| Compound | Symmetry | Functional | Result |
|---|---|---|---|
| tetragonal Sr₂CaAgN | P4/mmm | r2SCAN+rVV10 | size of the Ca NMR quadrupolar coupling C_Q 11.6 MHz; frequency of the uppermost Ca NQR line 2.50 MHz; V_zz at the Ag nucleus 2.52 ×10²¹ V/m²; quadrupole asymmetry parameter for silver 0.00; V_zz at the N nucleus -0.20 ×10²¹ V/m²; quadrupole asymmetry parameter for nitrogen 0.00 |
| orthorhombic Sr₃Ag₉In₂ | Immm | r2SCAN | R at λ = 450 nm 70 %; R at λ = 550 nm 74 %; R at λ = 633 nm 74 %; R at λ = 650 nm 75 % |
| C16H12F3NO3 | P-1 | r2SCAN + spin-orbit coupling | valence-band spin-splitting energy 0.00 meV; valence-band spin-splitting constant 0.00 eV Å; conduction-electron spin splitting 0.00 meV; spin-splitting strength α in the conduction band 0.00 eV Å |
| AuSnTe | Pca21 | r2SCAN+rVV10 | absorption cross section per unit volume of a small sphere in water from 400 to 700 nm 11 μm²/μm³; absorption cross section per unit volume of a small sphere in water from 700 to 1350 nm 4.6 μm²/μm³ |
| orthorhombic CaRhGa₂ | Cmcm | r2SCAN | interband part of Im ε(ω) at a photon energy of 0.5 eV 47; interband part of Im ε(ω) at a photon energy of 0.75 eV 29; interband part of Im ε(ω) at a photon energy of 1 eV 30; interband part of Im ε(ω) at a photon energy of 1.25 eV 30; interband part of Im ε(ω) at a photon energy of 1.5 eV 21; interband part of Im ε(ω) at a photon energy of 2 eV 8.6 |
| hexagonal LaMg₇ | P6̄m2 | r2SCAN | color coordinate L* 90; redness (a*) 0.00; b* (CIELAB color) 2; CIE 1976 a,b chroma 2 |
| YCo3Si7 | R-3c | r2SCAN | mean imaginary part of the interband dielectric function from 800 to 2500 nm 19 |
| Ca3Y2Si3O12 | Ia-3d | r2SCAN | m_e* 0.70 m_0 |